formula	space group	method	bulk elastic modulus [GPa]	measured
VZn$_{2}$Ga	P4/mmm, #123	BEEF-vdW	113	-
Ta2Co12AlGa	I4/mmm	SevenNet-0 (machine-learned potential)	204	-
BaAlAsPO$_{8}$	P3m1, #156	MACE-MPA-0 (machine-learned potential)	73	-
W$_{8}$Ru$_{6}$CoNi	Cmmm, #65	SevenNet-l3i5 (machine-learned potential)	273	-
VGeO$_{4}$	I4$_{1}$md, #109	PET-OMat-S (machine-learned potential)	219	-
BeSiP2	I-42d	PBEsol	98	-
Hf2MoPd	Fm-3m	PET-MAD-S 1.6 (machine-learned potential)	153	-
NbSn$_{2}$	I4/mcm, #140	PBEsol	107	-
Hf3Sc3Ru4Ga2	I4/mmm	PBEsol	151	-
Co$_{3}$IrSb$_{4}$P$_{4}$	P1, #1	PET-OMat-S+D3(BJ) (machine-learned potential)	144	-
Sc$_{2}$Pd$_{2}$Pb	P4/mbm, #127	PET-OMat-S (machine-learned potential)	93	-
ordered Mg$_{0.5}$Zn$_{2.5}$Hf$_{2}$	P4/mmm, #123	PBEsol	106	-
Ta2Pt2SiGe	Pm	MACE-MPA-0 (machine-learned potential)	160	-
RbZnP	P63/mmc	PBEsol	40	-
ordered Hg$_{0.5}$Zn$_{0.5}$Te	P3m1, #156	PBEsol	45	-
CoNiAs	Pnma, #62	PBEsol	202	-
BaAg$_{2}$Ge$_{2}$	Fmmm, #69	PET-MAD-S 1.6 (machine-learned potential)	64	-
ordered HgSe$_{0.5}$S$_{0.5}$	P2$_{1}$/m, #11	rev-vdW-DF2	21	-
AlGaSeSTe	Cc, #9	SevenNet-0 (machine-learned potential)	19	-
CaF2-type CoSi$_{2}$	-	SOGGA11	160	CoSi2 (Fm-3m): bulk modulus = 158 GPa (298 K, 660 Å film on Si(100), from fitted C11 and C12, Brillouin scattering)
CoAl$_{3}$	P6$_{3}$/mmc, #194	MEAM (force field)	104	-
MgMnCu$_{2}$S$_{4}$	I$\bar{4}$2m, #121	PET-OMat-S (machine-learned potential)	67	-
ZrTi2Nb6	C2/m	PBEsol	150	-
TiCuAl$_{2}$	R$\bar{3}$m, #166	PET-OMAD-S (machine-learned potential)	102	-
LaY$_{4}$Al$_{2}$	R$\bar{3}$m, #166	PBEsol	51	-
HfGe2SiO8	Immm	PBEsol	230	-
Co2PtNi	I4/mmm	EAM (force field)	196	-
YAlNb$_{2}$O$_{8}$	C2, #5	SevenNet-0 (machine-learned potential)	169	-
Sr3Au2Pb4	C2/m	r2SCAN	42	-
YPd$_{7}$Si$_{2}$	I4/mmm, #139	SevenNet-l3i5 (machine-learned potential)	152	-
W$_{4}$S$_{4}$Te$_{3}$Se	Cm, #8	PET-MAD-S 1.6+D3(BJ) (machine-learned potential)	55	-
TiPtAu$_{7}$	Imm2, #44	EAM (force field)	154	-